second transition state in the aqueous cleavage of the Si-O bond of Si(CH3)(OH)2-OSiH3 (a cluster model of a low-k organosilicate) by water, 4 further explicit waters, in pure water, associative path; at this point: Si-O breaks and H transfer by ωB97M-V/SMD//B3LYP-D4 => Si-O Wiberg bond order (bond to the leaving group) 0.36, intrinsic atomic orbital charge on the central Si 1.77 e, intrinsic atomic orbital charge on the leaving O -0.94 e
first transition state in the aqueous cleavage of the Si-O bond of Si(OH)F2-OH by water (helped by H3PO4), 3 further explicit waters, etchant at 1 mol/L, associative path; at this point: Si-O forms by ωB97M-V/SMD//B3LYP-D4 => Si-O Wiberg bond order (bond to the leaving group) 0.77, intrinsic atomic orbital charge on the central Si 2.00 e, intrinsic atomic orbital charge on the leaving O -0.90 e, Si-O Wiberg bond order (forming bond) 0.24
TS2 for Si-O bond cleavage in Si(CH$_3$)(OH)$_2$-OSiH$_3$ by H$_3$PO$_4$ in water, a cluster model of a low-k organosilicate, 1 further explicit water, etchant at 1 mol/L, associative path; at this point: Si-O breaks by ωB97M-V/SMD//B3LYP-D4 => Si-O Wiberg bond order (bond to the leaving group) 0.20, intrinsic atomic orbital charge on the central Si 1.80 e, intrinsic atomic orbital charge on the leaving O -0.87 e